Compound	Symmetry	Method	Result
Hf2TiSnO8	Cm	PBEsol	mean distance from Ti to its 6 nearest neighbours 1.984 Å; mean distance from Sn to its 6 nearest neighbours 2.052 Å
TiCl4	P2/c	PBE+D3(BJ)	mean distance from Ti to its 6 nearest neighbours 2.373 Å
Hf2TiGeO8	P2	PBEsol	mean distance from Ti to its 6 nearest neighbours 1.973 Å; mean distance from Ge to its 6 nearest neighbours 1.919 Å
TiSnGe4Si2O16	Pmm2	r2SCAN	mean distance from Ti to its 6 nearest neighbours 1.947 Å